When a Zn atom (bonded to 4 O at 1.95 to 2.07 Å) in melt-quenched amorphous InGaZnO₄ (quench rate 3 K/ps) (defect-free, quenched sample 2) is calculated with r²SCAN (remark: such values missed their lab check; a learned potential made the glass), the C_Q(⁶⁷Zn) is -19.6 MHz and the quadrupolar asymmetry parameter η_Q is 0.80.

When a Zn atom (bonded to 4 O at 1.91 to 2.01 Å) in amorphous InZnO_x (In/Zn = 1/3) (defect-free, quenched sample 3) is calculated with HSE06 on r2SCAN geometries (remark: such values missed their lab check; a learned potential made the glass), the C_Q(⁶⁷Zn) is 22.3 MHz.

We ran LAK on r2SCAN geometries on a Zn atom (bonded to 4 O at 1.89 to 2.21 Å) in amorphous In-Ga-Zn oxide (In:Ga:Zn = 1:3:6) (defect-free, quenched sample 3) (remark: such values missed their lab check; a learned potential made the glass) and found that its C_Q(⁶⁷Zn) is 33.7 MHz.

We ran LAK on r2SCAN geometries on a Zn atom (bonded to 4 O; 3.53 Å from the defect) at an O vacancy (charge 0; the missing O was bonded to 2 In and 1 Zn; nearest metals Zn at 1.7 Å, In at 1.7 Å, In at 2.1 Å, In at 3.2 Å and In at 3.4 Å) in amorphous InZnO_x (In/Zn = 1/1) (remark: such values missed their lab check; a learned potential made the glass) and found that its C_Q(⁶⁷Zn) is -28.6 MHz.

When a Zn atom (bonded to 4 O; 2.65 Å from the defect) at interstitial H (charge +1; as a hydroxyl; nearest metals Zn at 2.4 Å, Zn at 2.5 Å, Zn at 2.5 Å, Zn at 2.6 Å and Zn at 2.7 Å) in amorphous In-Zn oxide (In:Zn = 1:5) is calculated with LAK on r2SCAN geometries (remark: such values missed their lab check; a learned potential made the glass; includes a lasting rearrangement of the glass), the C_Q(⁶⁷Zn) is 29.7 MHz.

When a Zn atom (bonded to 4 O; 3.63 Å from the defect) at interstitial H (charge -1; as H on metal; nearest metals Zn at 1.7 Å, In at 2.0 Å, Zn at 2.4 Å, Ga at 3.2 Å and In at 3.2 Å) in amorphous phase of In-Ga-Zn-O with 4:2:3 cation stoichiometry is calculated with LAK on r2SCAN geometries (remark: such values missed their lab check; a learned potential made the glass; usually not the lowest form at this charge), the C_Q(⁶⁷Zn) is 21.6 MHz.

When a Zn atom (with a share of the trapped electrons; neighbours O at 1.94 and 2.01 Å; nearest metal Zn at 2.50 Å; 3.21 Å from the defect) at an O vacancy holding one H (charge -1; as H on metal; the missing O was bonded to 1 Ga and 2 Zn; nearest metals Ga at 1.8 Å, Zn at 2.0 Å, Zn at 2.6 Å, Zn at 3.2 Å and Zn at 3.7 Å) in amorphous phase of In-Ga-Zn-O with 1:1:2 cation stoichiometry is calculated with HSE06 on r2SCAN geometries (remark: such values missed their lab check; a learned potential made the glass; it may ionize in a larger cell; metals trap two of the electrons, and in HSE06 such forms are almost never as stable as charge +1; includes a lasting rearrangement of the glass), the C_Q(⁶⁷Zn) is 38.3 MHz and the quadrupolar asymmetry parameter η_Q is 0.52.

When a Zn atom (bonded to 4 O; 3.58 Å from the defect) at interstitial H (charge +1; as a hydroxyl; nearest metals Ga at 2.3 Å, Zn at 2.6 Å, Ga at 2.7 Å, Zn at 2.9 Å and Zn at 3.1 Å) in amorphous GaZnO_x (Ga/Zn = 1/5) is calculated with r²SCAN (remark: such values missed their lab check; a learned potential made the glass), the C_Q(⁶⁷Zn) is -15.9 MHz and the quadrupolar asymmetry parameter η_Q is 0.67.